Simulation summary

MgHfO2(OH)2 (P21/c) by r2SCAN+rVV10 => bulk modulus 151 GPa
KCo₃O₄ (potassium cobalt oxide) (P3₁21, No. 152) by r2SCAN+U => bulk modulus 114 GPa
Zn5Co2O8 (R3m) by r2SCAN+U => bulk modulus 163 GPa
Mg₄Ti₃VN₈ (magnesium titanium vanadium nitride) (R3̄m, No. 166) by DFT-PBEsol => bulk modulus 215 GPa
Lu₂CdS₄ (lutetium cadmium sulfide) (I4̄2d, No. 122) by DFT (r2SCAN) => bulk modulus 58 GPa
CaV₃O₇ (calcium vanadium oxide) (Pnma, No. 62) by r2SCAN+U => bulk modulus 59 GPa
Th₅CdAlAs₃ (thorium cadmium aluminum arsenide) (Amm2, No. 38) by DFT (r2SCAN) => bulk modulus 90 GPa
TiV4W3 (P-4m2) by DFT (LDA) => bulk modulus 238 GPa
Co5Rh4Be3 (P4/mmm) by DFT (r2SCAN) => bulk modulus 219 GPa
Al₂ZrO₅ (aluminum zirconium oxide) (Cmcm, No. 63) by DFT (r2SCAN) => bulk modulus 201 GPa
Rb₂SCl₄ (I4/mmm, No. 139) by r2SCAN+rVV10 => bulk modulus 15 GPa
NaCoH₄ (sodium cobalt hydride) (P4/mmm, No. 123) by DFT (r2SCAN) => bulk modulus 57 GPa
MgPo (F4̄3m, No. 216) by r2SCAN+rVV10 => bulk modulus 33 GPa
Fe₂Zn₂C (iron zinc carbide) (P3̄m1, No. 164) by DFT (r2SCAN) => bulk modulus 155 GPa
MoMn2C (Cmcm) by DFT (r2SCAN) => bulk modulus 169 GPa
CaAgAs (calcium silver arsenide) (Pnma, No. 62) by r2SCAN+rVV10 => bulk modulus 69 GPa